Formula; System; Theory; Remark; per-cell infrared absorption intensity for light polarized normal to the surface [km/mol]
α-cristobalite SiO2(101) with 4.9 single silanols per nm²; "band of the N-C stretch of CH2 bonded to C and N (mixed with the N-C stretch of CH3 bonded to N; one mode per cell) at the reacting site before the step O-Hf(NEtMe)(OH)2* + H2O → O-Hf(OH)3* + HNEtMe (earlier: Hf(NEtMe)4 binds at O-H and loses NEtMe as HNEtMe, then H2O replaces the grafted group's NEtMe with OH, releasing HNEtMe (twice)), 1.6 nm² cell"; r²SCAN+rVV10; not checked against measurements; 12